DFT results

Calculations on neutral antisite titanium on the niobium sublattice (Ti$_{\mathrm{Nb}}$) in orthorhombic Ti$_{2}$NbAl$_{3}$ [No. 65] (relative to the pure elements, supercell of 36 atoms) with PET-OMAD-S (machine-learned potential) yield a defect formation energy of -0.2 eV. With r2SCAN, we obtain for a neutral Ga-on-Ru antisite in Ru2PtGa3 [P4/mmm] (24-atom cell, from the pure elements) a defect formation energy of 1.4 eV. Calculations on the neutral oxygen vacancy (V$_{\mathrm{O}}$) in tetragonal Ag$_{2}$PO$_{4}$ [No. 139] (relative to the pure elements, supercell of 28 atoms) with mBEEF (remark: doubtful: it includes the strain energy of another functional's geometry) yield a defect formation energy of 2.3 eV. With rev-vdW-DF2, we obtain for the neutral carbon vacancy (V$_{\mathrm{C}}$) (2-fold site) in triclinic H$_{8}$CdC$_{4}$N$_{6}$S$_{4}$ [No. 2] (relative to the pure elements, supercell of 46 atoms) a defect formation energy of 1.8 eV. With r2SCAN, we obtain for a neutral Ca vacancy (14-fold site) in Ca2PdAu3In2 [P3m1] (32-atom cell, from the pure elements) a defect formation energy of 3.1 eV. With PBEsol, we obtain for a neutral Se interstitial in BaSc2Se4O12 [P-1] (38-atom cell, from the pure elements) a defect formation energy of 2.2 eV. Calculations on a neutral Sc vacancy (site 1 of 3) in Y3Sc5N8 [C2/m] (32-atom cell, from the pure elements) with LDA (remark: doubtful: it includes the strain energy of another functional's geometry) yield a defect formation energy of 10.2 eV. Calculations on neutral antisite arsenic on the antimony sublattice (As$_{\mathrm{Sb}}$) (site 4 of 4) in rhombohedral InGa$_{4}$AsSb$_{4}$ [No. 160] (relative to the pure elements, supercell of 30 atoms) with HSE06 (remark: doubtful: it includes the strain energy of another functional's geometry) yield a defect formation energy of -0.2 eV.